formula & system & method & remark & IR intensity per cell from the dynamic dipole normal to the surface [km/mol] \\
\hline
α-cristobalite SiO2(101) slab bearing 4.9 single silanols (≡Si-OH) per square nanometer of surface & band of the O-H stretch of hydrogen-bonded OH bonded to Si (the higher in wavenumber of 2 such; one mode per cell) at the reacting site after the step Hf-O-H* + InMe3 → Hf-O-InMe2* + CH4 (earlier: HfCl4 binds at O-H and loses Cl as HCl, then H2O replaces the grafted group's Cl with OH, releasing HCl (three times)), 1.6 nm² cell & rev-vdW-DF2 & not checked against measurements; the product may have lower forms & 180 \\